| Compound | Symmetry | Functional | Formation energy [eV atom⁻¹] |
|---|---|---|---|
| In2Sn2Te5 | C2/m | r²SCAN+rVV10 | -0.26 |
| C12H11N3OS | P-1 | r²SCAN+rVV10 | -0.04 |
| NaLiFeCl4 | Imma | r²SCAN+U | -1.66 |
| SrCa2Pd2 | C2/c | r²SCAN | -0.52 |
| Sc6Ni5Pt | Cmmm | r²SCAN | -0.61 |
| Co2As2O7 | Cm | r²SCAN+U | -1.42 |
| Sr3Pd3Ga8 | Immm | r²SCAN | -0.62 |
| Hf | R-3m | r²SCAN | 0.04 |